## Nb₅B₆(010)/La₂GeI₂(0001) interface
r²SCAN+rVV10 results
minimum atom–atom distance between film and substrate: 2.88 angstrom
interface dipole (ID): -0.36 eV

## P63/mmc Tm(0001) on Cmc21 HfGeTe4(010)
r²SCAN+rVV10 results
minimum atom–atom distance between film and substrate: 2.76 angstrom
interface dipole (ID): -0.79 eV

## Pm-3m Ba3SnO(110) on I-42d ZnSnP2(110)
r²SCAN+rVV10 results
minimum atom–atom distance between film and substrate: 2.83 angstrom
interface dipole (ID): -2.77 eV

## HfSi(001)/CeO₂(111) interface
r²SCAN+rVV10 results
minimum atom–atom distance between film and substrate: 1.73 angstrom
interface dipole (ID): -0.70 eV